First-principles data

Crystal, Case, Method, Remark, Mean ICOHP of the intact back bonds to Al before the modification (surface Al bonded to 1 O of the added atoms) [eV], Mean ICOHP of the intact back bonds to Al after the modification (surface Al bonded to 1 O of the added atoms) [eV]
"Al(110) surface carrying 1.1 adsorbed oxygen atoms per nm², with no termination before adsorption", cell area 0.90 nm², r2SCAN+rVV10, from a provisional projection, -2.03, -1.75